Pd₇Cr₃ (space group C2/m) | r²SCAN | average volume per atom 14.8 Å^3/atom